At the optB88-vdW level, Ti₅Fe₄Au (P4/mmm) shows a density of states within about 0.2 eV of the Fermi energy of 0.501 states/eV per atom. At the HSE level, TiZrBi (P4/nmm) (in the unit cell of ScZrBi) shows a density of states within about 0.2 eV of the Fermi energy of 0.896 states/eV per atom. At the GGA-PBEsol level, Fe₃Co₅ (Pmmm) shows a density of states within about 0.2 eV of the Fermi energy of 0.997 states/eV per atom, a spin polarization near EF of -70.73 % and a largest atomic spin magnetic moment of 2.660 Bohr magnetons. At the v2-sregTM level, Sc₂Pt₆B (Fm-3m) (in the unit cell of Sc₂Ni₆B) shows a density of states within about 0.2 eV of the Fermi energy of 0.928 states/eV per atom. At the SCAN level, BaPd₂Sb₂ (I4/mmm) (uniaxially strained by +3.6% along [100]) shows a density of states within about 0.2 eV of the Fermi energy of 0.411 states/eV per atom. At the HSE level, NaCu₂AsSe₄ (P-42m) shows a density of states within about 0.2 eV of the Fermi energy of 0.211 states/eV per atom. At the SCAN+rVV10 level, Ti₂Ag₃ (P4/nmm) shows a density of states within about 0.2 eV of the Fermi energy of 0.437 states/eV per atom, a spin polarization near EF of 8.29 % and a largest atomic spin magnetic moment of 0.614 Bohr magnetons. According to LDA, RuAg (Pm-3m) has a density of states within about 0.2 eV of the Fermi energy of 1.363 states/eV per atom and a Fermi velocity averaged over the Fermi surface of 3.931 10⁵ m/s. At the MS0 level, VTaCoSi₂ (I-4m2) (in the unit cell of ZrTaCoSi₂) shows a density of states within about 0.2 eV of the Fermi energy of 0.525 states/eV per atom, a spin polarization near EF of 12.74 % and a largest atomic spin magnetic moment of 2.186 Bohr magnetons. According to PBEsol+D3(BJ), AgZn₅ (P4/mmm) has a density of states within about 0.2 eV of the Fermi energy of 0.272 states/eV per atom. According to optPBE-vdW, RuGe (C2/m) (under uniaxial strain of +2% in the [001] direction, other dimensions fixed) has a density of states within about 0.2 eV of the Fermi energy of 0.747 states/eV per atom. According to HSE, MnNi₃Pt (I4mm) (in the unit cell of MnNi₃Co) has a density of states within about 0.2 eV of the Fermi energy of 0.226 states/eV per atom, a spin polarization near EF of -12.66 % and a largest atomic spin magnetic moment of 3.798 Bohr magnetons. According to r²SCAN+D3(BJ), In4Bi (P-3m1) (+3.6% shear strain between [0001] and [11-20]) has a density of states within about 0.2 eV of the Fermi energy of 0.408 states/eV per atom. According to rMS-RPBEl, Pb3YTe4 (Cmmm) has a density of states within about 0.2 eV of the Fermi energy of 0.517 states/eV per atom. According to GGA-PBEsol, Hf₅CN₄ (R-3m) has a density of states within about 0.2 eV of the Fermi energy of 0.300 states/eV per atom. According to LDA, TaHf₂C₂ (R-3m) (in the unit cell of TaV₂C₂) has a density of states within about 0.2 eV of the Fermi energy of 0.406 states/eV per atom. At the HSE03 level, TiO (P-62m) (+0.75% biaxial strain in the (0001) plane) shows a density of states within about 0.2 eV of the Fermi energy of 0.079 states/eV per atom. At the r²SCAN level, NbPt2Al5 (I4/mmm) shows a density of states within about 0.2 eV of the Fermi energy of 0.386 states/eV per atom, a G_VRH of 71.19 GPa, a modulus of elasticity (Hill average) of 183.8 GPa, a second-order elastic constant C11 of 227.2 GPa, a second-order elastic constant C12 of 85.39 GPa and a second-order elastic constant C13 of 115.3 GPa. According to HISS, B2 CoGa (Pm-3m) (+2.4% uniaxial strain along [001]) has a density of states within about 0.2 eV of the Fermi energy of 0.289 states/eV per atom and a Fermi velocity averaged over the Fermi surface of 3.322 10⁵ m/s. According to GGA-PBEsol, Ba₂CuPd₃Zn₄ (C222) (uniaxially strained by -1% along [100]) has a density of states within about 0.2 eV of the Fermi energy of 0.470 states/eV per atom, a strain energy per atom of 0.232 meV/atom and a σ (uniaxial, tension positive) of -0.153 GPa. At the GGA-PBEsol level, Co₄PtSi₅ (P4/m) shows a density of states within about 0.2 eV of the Fermi energy of 0.654 states/eV per atom, a spin polarization near EF of -13.35 % and a largest atomic spin magnetic moment of 0.305 Bohr magnetons. According to GGA-PBEsol, PtCu (C2) (under biaxial strain of -3.6% in the (100) plane) (remark: doubtful: the average over energy may be far from the value at the Fermi level itself, and can even change the other way) has a density of states within about 0.2 eV of the Fermi energy of 0.652 states/eV per atom. According to GGA-PBEsol, ψ-Au₃In₂ (under biaxial strain of -0.8% in the (10-10) plane) has a density of states within about 0.2 eV of the Fermi energy of 0.269 states/eV per atom, a strain energy per atom of -0.143 meV/atom and an avg. in-plane stress (+ = tension) of -0.109 GPa. According to BLYP, Ca₂IrGaO₆ (C2/m) has a density of states within about 0.2 eV of the Fermi energy of 0.525 states/eV per atom, a spin polarization near EF of -44.28 % and a largest atomic spin magnetic moment of 0.900 Bohr magnetons.